First-principles data

According to r²SCAN molecular dynamics, the recoil ejection of GeBr from the surface of Br/Ge(100) at a coverage of 1.6 nm⁻² (substrate initially bare with p(2×2) buckled dimers) (GeBr with 3 Ge-Ge bonds to the surface given 6.775 eV of translational energy straight out along the normal, its Ge starting 2.18 Å under the highest atom, single run in a 1.28 nm² cell at 0 K) has a kinetic energy of the GeBr centre-of-mass motion normal to the surface after 214.81 fs of 0.52 eV and a kinetic energy of the GeBr centre-of-mass motion normal to the surface after 286.25 fs of 0.29 eV.